1. C [Fd-3m], Au on C's site, charge +2, spin 1/2, about C3v symmetry, nucleus: C with 4 C at 1.52 to 1.54 Å, 5.46 Å from the atom with the most spin, mean of 3 alike: DD-PBE0 on HSE06 geometries ¹³C Fermi contact term a 8.01 MHz, axial component b of the carbon-13 hyperfine tensor (A∥ = a + 2b) 1.34 MHz, spin-up minus spin-down electron count in the atom's Voronoi cell 0.009 electrons
2. 4H-carborundum, B-Be pair (BSi–BeSi), 4H polytype, charge 0, spin 1/2, on the hexagonal site of Si and the hexagonal site of Si, about C1 symmetry, nucleus: C with 1 Be at 1.81 Å and 3 Si at 1.86 Å, 3.07 Å from the atom with the most spin: HSE06 (remark: the cell is far too small for this state) ¹³C Fermi contact term a 5.63 MHz, axial component b of the carbon-13 hyperfine tensor (A∥ = a + 2b) 6.22 MHz, spin-up minus spin-down electron count in the atom's Voronoi cell 0.058 electrons, site-projected net spin of s character (PAW sphere) 0.002 electrons, p-orbital spin population in the atom's PAW sphere 0.035 electrons